Simulation summary

| Crystal | Space group | System | Functional | Remark | Result |
|---|---|---|---|---|---|
| Ba2CuO3 | Immm | uniaxially strained by -0.5% along [001] | DFT-r2SCAN | without LO-TO splitting | top zone-centre optical mode 473 1/cm |
| LaLuNb2O8 | Cm | - | DFT-r2SCAN | - | orientationally averaged electronic relative permittivity εr,∞ 4.839; long-wavelength index of refraction (isotropic average) 2.200 |
| PtSbTe | Pmn21 | - | DFT-HSE06 | - | average volume per atom 24.7 Å³/atom |
| Ca2CO4 | Pnma | - | r2SCAN+D3(BJ) | - | average volume per atom 12.0 Å³/atom |